DFT results

We ran MACE-MPA-0 (machine-learned potential) on a two-dimensional crystal of Mo2 S1 Se6 Te1 W2 and found that its energy of mixing from WMoSe3Te and WMoSe3S as such sheets is -2.496 meV/atom.